Computed values

| formula | system | functional | remark | isotropic ²⁹Si hyperfine coupling a [MHz] | axial ²⁹Si hyperfine coupling b (A∥ = a + 2b) [MHz] |
|---|---|---|---|---|---|
| diamond cubic elemental silicon | (Au_Si–N_Si) defect complex, charge +1, spin 1/2, about C1 symmetry, nucleus: Si with 3 Si at 2.33 to 2.36 Å and 1 Au at 2.42 Å, with the most spin | PBEsol on HSE06 geometries | the isotropic part lacks core polarization | -46.3 | -18.9 |